DFT results

InSc₂YN₄ (Pmm2), +1.6% biaxial strain in the (001) plane / PBE / theoretical VBM–CBM gap 0.8 eV